Simulation summary

formula  space group  theory  result
C14H14ClNO2S  P-1  HSE06  theoretical Eg^dir 4.30 eV; theoretical SOC-corrected band gap 4.26 eV
RbBr2F  P4/mmm  r2SCAN+rVV10  me* (∥ ab) 2.5 m_e; electron mass parallel to the c-axis 0.16 m_e
rhombohedral Cl8 Cs1 K1 Ni2  R-3  r2SCAN+U+rVV10  net magnetic moment μ 0.00 μB/atom
orthorhombic C1 Ge2 Y4  Cmce  r²SCAN  Bader partial charge averaged over Y sites 1.69 e; Bader partial charge averaged over Ge sites -2.24 e; Bader partial charge averaged over C sites -2.27 e